Computed values

triclinic C14H28Cu2O20(011) surface (P-1, no. 2), H (out of H3O2) termination above half a layer of O, 2 H (out of H4O), H, H2O (out of H4O), half a layer of O, CuO, O, H, H2O2 (out of H3O2) and H, from the bulk band edges by r²SCAN+rVV10 -> electron affinity 4.39 eV
rhombohedral Ca4RuO6(11-20) surface (R-3c, no. 167), Ca2O2 termination above Ca, from the bulk band edges by r²SCAN -> electron affinity 2.25 eV
rhombohedral Sr2YSbO6(01-12) surface (R-3, no. 148), 2 O termination above YSb, from the bulk band edges by HSE06 -> electron affinity 0.64 eV
half-Heusler TiRhSb(110) surface, TiRhSb termination above TiRhSb, from the bulk band edges by HSE06 -> electron affinity 3.14 eV
chondrodite Mg5Si2O8F2(10-2) surface, Mg termination above F and O, from the bulk band edges by HSE06 -> electron affinity -0.32 eV
SmVO3 (Pnma), (001) surface, ending in 2 O over O, from the bulk band edges by r²SCAN+U (remark: 4f levels left out) -> electron affinity 2.74 eV
BaSrMnWO6 (F-43m), (110) surface, ending in 2 O over BaSrMnWO2, from the bulk band edges by HSE06 -> electron affinity 2.60 eV
monoclinic scandium oxyiodide (ScOI) (C2/m, no. 12), (100) surface, I termination above I and 2 Sc, from the bulk band edges by r²SCAN+rVV10 -> electron affinity 3.73 eV
monoclinic SrTeO3·H2O(010) surface (P21/c, no. 14), O termination above Te, from the bulk band edges by HSE06 -> electron affinity 2.03 eV
B20 RuGe(111) surface, Ge termination above Ru, from the bulk band edges by HSE06 -> electron affinity 3.92 eV
hexagonal WSi2 (P6222), (10-10) surface, ending in half a plane of Si over W, from the bulk band edges by HSE06 -> electron affinity 3.86 eV
monoclinic VS3(001) surface (P21/m, no. 11), 2 S termination above V, from the bulk band edges by r²SCAN+rVV10 -> electron affinity 4.69 eV
MgHgTe2 (R3m), (10-14) surface, ending in half a plane of MgHg over 2 Te, from the bulk band edges by r²SCAN+rVV10 -> electron affinity 5.11 eV
thortveitite-type Sc2Ge2O7 (C2/m), (110) surface, ending in 2 O over Sc, from the bulk band edges by r²SCAN -> electron affinity 2.94 eV
Mn2TiO6 (P-31m), (0001) surface, ending in half a plane of Ti over 3 O, from the bulk band edges by HSE06 -> electron affinity 6.60 eV
monoclinic IrV3O9(001) surface (C2/c, no. 15), half a layer of IrO termination above O, from the bulk band edges by r²SCAN+U -> electron affinity 5.54 eV
Sc3SbO7 (C2221), (001) surface, ending in Sc2O3 over 2 O, from the bulk band edges by HSE06 -> electron affinity 0.73 eV
ZnInVF6 (C2), (10-1) surface, ending in F over ZnInVF4, from the bulk band edges by HSE06 -> electron affinity 3.69 eV
tetragonal CuZn2AlS4(110) surface (I-42m, no. 121), Zn2S2 termination above CuAlS2, from the bulk band edges by r²SCAN -> electron affinity 3.52 eV
orthorhombic MgCdTe2(100) surface (Pmc21, no. 26), MgTe termination above CdTe, from the bulk band edges by r²SCAN+rVV10 -> electron affinity 3.70 eV
monoclinic Cu2(PO4)F(001) surface (C2/c, no. 15), half a layer of Cu termination above OF, 2 O, Cu, O, P, P, O, Cu, 2 O, OF and 2 Cu, from the bulk band edges by HSE06 -> electron affinity 4.31 eV
rhombohedral zinc hexafluorostannate (ZnSnF6) (R-3, no. 148), (0001) surface, half a layer of Zn termination above 3 F, from the bulk band edges by HSE06 -> electron affinity 5.72 eV
orthorhombic KAl2(PO4)2(OH)·4H2O(010) surface (Pba2, no. 32), O termination above H, O (out of OH), H (out of OH) and O, from the bulk band edges by r²SCAN+rVV10 -> electron affinity 1.71 eV
K3SmAs2S8 (C2/c), (11-1) surface, ending in half a plane of K over half a plane of K, half a plane of K and 3 S, from the bulk band edges by r²SCAN+rVV10 (remark: 4f levels left out) -> electron affinity 2.52 eV